{"compound": "one Pt adatom on a single-layer h-BN sheet", "method": "r2SCAN+rVV10", "shortest distance to an B atom at the transition state of the lowest-barrier hop [Å]": 2.16, "height above the topmost atom of the clean surface at the saddle point of the lowest-barrier hop [Å]": 2.16, "q_Bader at the saddle point of the easiest hop [e]": -0.10, "absolute value of the Hirshfeld-projected spin moment on the adatom, easiest-hop TS [Bohr magnetons]": 0.00}
{"compound": "Ru2Si (ruthenium silicide)", "space_group": "Pnma", "system": "freestanding nanowire (growth direction [010], diameter 0.61 nm), 9 atoms/cell, cell formula Ru6Si3", "method": "PBEsol on rescaled r2SCAN geometries", "largest atomic moment, m_max [Bohr magnetons]": 1.01, "minimum atomic magnetic moment m_min (negative when opposite to the largest moment) [Bohr magnetons]": -0.01, "signed sum of atomic magnetic moments in the 9-atom cell [Bohr magnetons]": 2.78}
{"compound": "wurtzite AlN", "space_group": "P63mc", "system": "B on Al's site next to B on Al's site, charge +1, spin 1/2, about C1 symmetry, nucleus: N with 1 B at 1.60 Å and 2 Al at 1.94 to 1.96 Å, with the most spin", "method": "r2SCAN on HSE06 geometries", "e²Qq/h (¹⁴N) [MHz]": 4.78, "site spin magnetisation (Voronoi-cell integration) [electrons]": 0.789}
{"compound": "gaseous Fe(chd)(CO)3", "system": "name: tricarbonyl(1,3-cyclohexadiene)iron", "method": "ωB97M-V without VV10//ωB97X-D3(BJ)", "remark": "not checked against measurements", "static electronic polarizability (αxx + αyy + αzz)/3 [Å3]": 20.2}
{"compound": "unterminated 4H-SiC(11-20) surface", "system": "surface C atom (bonded to H and 3 Si; level with the adsorbate-free surface's top heavy atom) beside reacted H2O (split into OH (on Si) and H (on C)), coverage 0.93 × 10¹⁴ cm⁻²", "method": "r2SCAN+rVV10", "remark": "other products may be lower", "d(C–H) [Å]": 1.09, "shortest C-Si bond distance [Å]": 1.82, "longest C-Si bond distance [Å]": 1.98}
{"compound": "amorphous Al2O3 on amorphous InGaZnO4", "system": "added F atom (bonded to 2 Al at 1.89 to 1.91 Å with an angle of 135°; 0.7 Å into the amorphous Al2O3 from the interface) at an O vacancy with added F (charge +1; 0.7 Å into the amorphous Al2O3 from the interface) in a stack", "method": "HSE06 hybrid DFT", "remark": "one small model of the interface; includes a wider rearrangement of the stack", "F IAO charge (ground state) [e]": -0.50}
{"compound": "diamond cubic Si", "space_group": "Fd-3m", "system": "interstitial Ru, net spin 1 μB at charge +1 and 2 μB at charge 0", "method": "DD-r2SCAN", "remark": "such values missed their lab check", "luminescence band width at 0 K for capture of an electron by the defect with charge +1 [eV]": 0.05}
{"compound": "InGaZnO4 (R3m) with Pb on 25% of the Zn sites (3.1×10²¹ cm⁻³)", "system": "crystal with Ga and Zn in separate layers, periodic array of neutral dopants, at the undoped r2SCAN lattice, site symmetry m, no spin-orbit coupling", "method": "HSE06 on r2SCAN geometries", "remark": "not checked against measurements; the host is distorted throughout the cell", "theoretical minimum filled-to-empty band gap E_gap of the doped material across the Brillouin-zone sampling points [eV]": 1.946}
{"compound": "HfO2 (hafnium oxide)", "space_group": "Pca21", "system": "complex of yttrium substituting for hafnium and an oxygen-site vacancy, lowest formation energy configuration for each q", "method": "HSE06 hybrid DFT", "remark": "the supercell may bias an open shell's anisotropy; its two charges lie on unlike sites or axes; not checked against measurements", "ε(0/-1) − E_VBM at ΔV/V = -1.5% (hydrostatic) [eV]": 4.443, "ε(0/-1) − E_VBM at ΔV/V = +1.5% (hydrostatic) [eV]": 4.415, "thermodynamic transition level ε(0/-1) relative to the valence band maximum under -2% biaxial strain in the (001) plane [eV]": 4.494, "thermodynamic transition level ε(0/-1) relative to the valence band maximum under +2% biaxial strain in the (001) plane [eV]": 4.340, "thermodynamic transition level ε(0/-1) relative to the valence band maximum, uniaxial stress along [100] giving -1% strain [eV]": 4.415, "thermodynamic transition level ε(0/-1) relative to the valence band maximum, uniaxial stress along [100] giving +1% strain [eV]": 4.441}
{"compound": "Si2H6* → 2SiH3* step on Si-terminated Mo3Si(110) + 7.4 Br/nm²", "system": "surface cell area 1.35 nm²", "method": "r2SCAN+rVV10//rev-vdW-DF2", "remark": "not checked against measurements; the layer rearranges into a higher form than its reference, and a lower one may exist; an adsorbed state may be short-lived", "reaction energy with each species adsorbed separately [eV]": 0.70}
{"compound": "amorphous In-Zn oxide (In:Zn = 5:1)", "system": "O atom (bonded to 3 In and 1 Zn; 2.64 Å from the defect) at an O vacancy holding one H (charge +1; as H on metal; the missing O was bonded to 3 In and 1 Zn; nearest metals In at 1.8 Å, In at 2.0 Å, Zn at 2.2 Å, In at 2.4 Å and In at 3.4 Å)", "method": "r2SCAN meta-GGA", "remark": "such values missed their lab check; a learned potential made the glass; includes a lasting rearrangement of the glass", "C_Q(¹⁷O) [MHz]": 1.68, "ηQ": 0.50}
{"compound": "a-In-Zn-O (cation ratio In:Zn = 1:2)", "system": "O atom (neighbours Zn at 2.02 Å (which has 4 O), Zn at 2.02 Å (4 O), Zn at 2.05 Å (4 O), In at 2.15 Å (5 O); 1.66 Å from the defect) at an O vacancy (charge +2; the missing O was bonded to 1 In and 3 Zn; nearest metals Zn at 1.8 Å, In at 2.5 Å, Zn at 2.5 Å, Zn at 2.6 Å and In at 3.3 Å)", "method": "r2SCAN meta-GGA", "remark": "such values missed their lab check; a learned potential made the glass; includes a lasting rearrangement of the glass", "C_Q(¹⁷O) [MHz]": -2.76, "ηQ": 0.65}
{"compound": "reaction Al(dmap)Cl* → Al(dmap)* + Cl* on Al/Cu-terminated θ-CuAl2(101)", "system": "dmap: 1-dimethylamino-2-propoxide", "method": "r2SCAN+rVV10//rev-vdW-DF2", "remark": "this method puts whole depositions too far uphill", "reaction energy with each species adsorbed separately [eV]": 0.19}
{"compound": "reaction Mo((CH3)3CN)2(N(CH3)2)2* → Mo((CH3)3CN)2(CH3NCH2)(N(CH3)2)* + H* on Si-terminated tetragonal MoSi2(112) precovered with 4.8 CH3 per nm²", "system": "surface cell area 1.65 nm²", "method": "RPBE//rev-vdW-DF2", "remark": "the barrier may be too high, as the path starts above the reactants' lowest state; the surface itself rearranges; the layer rearranges into a higher form than its reference, and a lower one may exist; it binds differently on the clean surface", "change in apparent activation energy relative to the clean surface, both measured from the gas phase [eV]": 1.15}
{"compound": "amorphous solid Ru72Mo18N10", "system": "quenched from the melt, no thermal motion", "method": "PBEsol + Kubo-Greenwood", "remark": "the same calculation in r2SCAN missed its lab check on glasses; a learned potential made the glass", "residual electrical resistivity [uOhm cm]": 110}
{"compound": "Si3N4", "space_group": "P31c", "system": "α-Si3N4 prototype, [10-10] tension, other five stress components relaxed", "method": "r2SCAN meta-GGA", "remark": "not checked against measurements", "engineering strain corresponding to the ideal tensile strength [%]": 17.5}
{"compound": "amorphous HfO2 on amorphous InGaZn4O7", "system": "Ga atom (bonded to 3 O at 1.82 to 1.96 Å and 1 Zn at 2.40 Å; 2.0 Å from the defect's centre; 2.6 Å into the amorphous InGaZn4O7 from the interface) at an O vacancy (charge 0; 2.0 Å into the amorphous InGaZn4O7 from the interface) in a stack", "method": "PBEsol ΔSCF on HSE06 geometries", "remark": "atoms' shifts narrowly missed their lab check; one small model of the interface; includes a wider rearrangement of the stack; atoms move off their sites", "gallium 2p binding energy minus its average over the interior of the amorphous InGaZn4O7 lacking the defect [eV]": -0.62, "Ga 2p initial-state shift with respect to the average binding energy in the interior of the amorphous InGaZn4O7 without the defect [eV]": -0.11, "Ga 2p CLS, screening part (ref. mean line inside defect-free a-InGaZn4O7) [eV]": -0.51}
{"compound": "Rh_2 cluster on the clean m-WO3(001) surface", "system": "without surface reaction", "method": "r2SCAN+rVV10", "remark": "this method missed its lab check; an atom lies within the surface", "E(heaped or upright) − E(flat-lying) [eV]": 0.49}
{"compound": "(Be, Si)-codoped w-AlN with Be on 16.7% and Si on 16.7% of cation sites", "system": "zero stress, one Al32Be8Si8N48 SQS supercell, coherent switching path through the planar layered-hexagonal structure", "method": "r2SCAN+rVV10", "remark": "not checked against measurements", "energy barrier to polarisation reversal, ΔEb [meV per formula unit]": 307.4, "reaction energy of polarization switching, E_final − E_initial, without dopant rearrangement [meV per formula unit]": 0.5, "Ps along c (ΔP/2) [μC/cm²]": 142.2}
{"compound": "Pd2Si", "space_group": "P-62m", "system": "Bi migration by the vacancy mechanism, on Pd's site, paired with a vacancy of Pd, rich limits set by the pure elements or spontaneous vacancies, ignoring other compounds", "method": "r2SCAN meta-GGA", "remark": "this method missed its lab check; diffusion in real samples may be far faster", "Ea for diffusion, equilibrium cv, Pd-rich [eV]": 2.36, "Ea for diffusion, equilibrium cv, Si-rich [eV]": 1.33}
{"compound": "a-Ga-Zn-O (cation ratio Ga:Zn = 2:1)", "system": "O atom (neighbours Ga at 1.84 Å (which has 4 O), Ga at 1.86 Å (4 O), Zn at 1.96 Å (4 O)), defect-free quenched configuration #5, spectral broadening 1 eV, measured ZnO peak used as the energy calibration standard", "method": "r2SCAN with a full core hole", "remark": "such values missed their lab check; a learned potential made the glass", "onset energy of the oxygen K-edge NEXAFS spectrum at the 0.25 Mb level [eV]": 532.79, "normalized first moment of the O K-edge XAS spectrum over 528–548 eV [eV]": 538.70, "position of the 1st of 2 absorption peaks at the O K edge [eV]": 535.1, "energy of the 2nd of 2 peaks in the O K-edge XANES [eV]": 537.4}
{"compound": "hydroxylated α-Al2O3(0001), with 5.1 terminal OH and 5.1 bridging OH per nm²", "system": "surface Al atom (bonded to 3 O, and to F of the adsorbate; 1.7 Å below the adsorbate-free surface's top heavy atom) beside reacted HF (split into F (on Al) and H2O (with OH from the slab, with no bond to the surface)), coverage 0.73 per nm²", "method": "r2SCAN ΔSCF on r2SCAN+rVV10 geometries", "remark": "its lab check passed, but had no case like this; other products may be lower", "Al 2p3/2 binding energy shift relative to the substrate peak [eV]": 0.16, "initial-state contribution to the Al 2p3/2 core-level shift relative to the substrate peak [eV]": -0.40, "final-state (screening) contribution to the Al 2p3/2 binding energy shift from the substrate line [eV]": 0.56}
{"compound": "ZrSSe/SnS2 heterobilayer (ZrSSe on top, ordered Se-Zr-S from the bottom) under interlayer sliding from AbC AcB to AbC BaC stacking", "system": "stacking written from the bottom layer up, anion sites capitalized, lattice mismatch fully accommodated by strain", "method": "optB86b-vdW", "remark": "not checked against measurements; sensitive to the choice of valence shells", "Eb in AbC BaC stacking [meV/Å²]": 21.19, "barrier height for sliding out of AbC BaC stacking [meV per unit cell]": 20.70, "areal energy barrier to sliding, leaving the AbC BaC stacking configuration [meV/Å²]": 1.758, "barrier height for sliding out of AbC AcB stacking [meV per unit cell]": 10.52, "interlayer shear strength τs out of AbC BaC stacking [MPa]": 391}
{"compound": "bare TiSi2 (001) substrate (C54 phase)", "system": "N atom (bonded to 2 C and Zr, and to Ti of the surface; one of 3 alike) of intact adsorbed ZrCp(NMe2)3, coverage 0.64 × 10¹⁴ cm⁻²", "method": "RPBE ΔSCF on r2SCAN+rVV10 geometries", "remark": "not checked against measurements; the thin slab distorts; the surface is metastable, as it has a lower form; at best metastable, as a reacted form is lower", "core-level N 1s binding-energy shift (relative to N bonded to 2 C and Zr in gaseous ZrCp(NMe2)3, a mean over 3 such atoms, after adding the adsorbate-free surface's work function) [eV]": -0.31}